Calculated properties

According to r2SCAN+rVV10, PuTl₂Br₆ (P3̄1m, no. 162) has an electron occupation of the 6s subshell per thallium atom of 2.0, a mean energy of the filled thallium 6s states measured from the valence band edge of -3.45 eV, an electron occupation of the 6p subshell per thallium atom of 0.8, an electron occupation of the 6d subshell per plutonium atom of 2.3, an electron occupation of the 5f subshell per plutonium atom of 5.0 and a mean energy of the filled plutonium 5f states measured from the valence band edge of -1.54 eV.
At the r²SCAN level, PtRh₄V₃ (Pmma, no. 51) shows an electron occupation of the 3d subshell per vanadium atom of 3.8, a DOS-weighted average of E − EF over occupied V 3d states of -2.01 eV, an electron occupation of the 4d subshell per rhodium atom of 8.2, a DOS-weighted average of E − EF over occupied Rh 4d states of -3.10 eV, an electron occupation of the 5d subshell per platinum atom of 8.8 and a DOS-weighted average of E − EF over occupied Pt 5d states of -4.29 eV.
According to r2SCAN+U, Ta₂Ce₅O₁₂ (C2/m, no. 12) has an electron occupation of the 5d subshell per cerium atom of 1.1, a mean energy of the filled cerium 5d states measured from the valence band edge of -5.01 eV, an electron occupation of the 4f subshell per cerium atom of 1.2, a mean energy of the filled cerium 4f states measured from the valence band edge of -0.54 eV, an electron occupation of the 5d subshell per tantalum atom of 2.5 and a mean energy of the filled tantalum 5d states measured from the valence band edge of -6.04 eV.
At the r²SCAN level, YGaSi (Imma) shows an electron occupation of the 3p subshell per silicon atom of 2.9 and a DOS-weighted average of E − EF over occupied Si 3p states of -4.17 eV.
At the r²SCAN level, Ca₄GeSb (P4/mmm, no. 123) shows an electron occupation of the 4s subshell per germanium atom of 1.7, a DOS-weighted average of E − EF over occupied Ge 4s states of -8.29 eV, an electron occupation of the 4p subshell per germanium atom of 4.5, a DOS-weighted average of E − EF over occupied Ge 4p states of -1.91 eV, an electron occupation of the 5s subshell per antimony atom of 1.8 and a DOS-weighted average of E − EF over occupied Sb 5s states of -9.90 eV.
According to r²SCAN, Pr2(HPO3)3·H2O (P21/c) has an electron occupation of the 2p subshell per oxygen atom of 5.0 and a mean energy of the filled oxygen 2p states measured from the valence band edge of -2.30 eV.
According to r²SCAN, SnCo₂U₂ (P4/mbm, no. 127) has an electron occupation of the 6d subshell per uranium atom of 3.1, a DOS-weighted average of E − EF over occupied U 6d states of -2.79 eV, an electron occupation of the 5f subshell per uranium atom of 2.9, a DOS-weighted average of E − EF over occupied U 5f states of -0.98 eV, an electron occupation of the 3d subshell per cobalt atom of 7.8 and a DOS-weighted average of E − EF over occupied Co 3d states of -2.21 eV.
At the r2SCAN+rVV10 level, K2PmHoTe4 (P2/m) shows an electron occupation of the 3p subshell per potassium atom of 6.0, a mean energy of the filled potassium 3p states measured from the valence band edge of -13.76 eV, an electron occupation of the 5d subshell per promethium atom of 1.9, an electron occupation of the 5d subshell per holmium atom of 1.8, an electron occupation of the 5s subshell per tellurium atom of 1.7 and a mean energy of the filled tellurium 5s states measured from the valence band edge of -10.11 eV.
According to r2SCAN+rVV10, AmFr₈O₆ (R3̄, no. 148) has an electron occupation of the 6d subshell per americium atom of 1.5, a DOS-weighted average of E − EF over occupied Am 6d states of -2.98 eV, an electron occupation of the 5f subshell per americium atom of 5.9, a DOS-weighted average of E − EF over occupied Am 5f states of -1.37 eV, an electron occupation of the 2p subshell per oxygen atom of 5.1 and a DOS-weighted average of E − EF over occupied O 2p states of -2.18 eV.
According to r2SCAN+U, Fe₃AmB₄O₁₂ (C2, no. 5) has an electron occupation of the 2p subshell per boron atom of 1.0, a mean energy of the filled boron 2p states measured from the valence band edge of -5.93 eV, an electron occupation of the 2p subshell per oxygen atom of 5.0 and a mean energy of the filled oxygen 2p states measured from the valence band edge of -4.32 eV.
According to r²SCAN, Mn₂WV (P4/mmm, no. 123) has an electron occupation of the 3d subshell per vanadium atom of 3.9, a DOS-weighted average of E − EF over occupied V 3d states of -2.12 eV, an electron occupation of the 5d subshell per tungsten atom of 5.1, a DOS-weighted average of E − EF over occupied W 5d states of -2.80 eV, an electron occupation of the 3d subshell per manganese atom of 5.8 and a DOS-weighted average of E − EF over occupied Mn 3d states of -2.44 eV.
According to r2SCAN+rVV10, Cs2Nd2US6 (C2/m) has an electron occupation of the 3p subshell per sulfur atom of 4.8 and a mean energy of the filled sulfur 3p states measured from the valence band edge of -2.59 eV.